DFT results

2H-MoS2, complex formed by a substitutional carbon impurity at the sulfur site and a substitutional carbon impurity at the sulfur site, 2H polytype at the experimental lattice, D3h defect in the 0 charge state by DFT-r2SCAN -> C-C bond distance at the defect site 1.708 Å, net spin magnetic moment 0 μ_B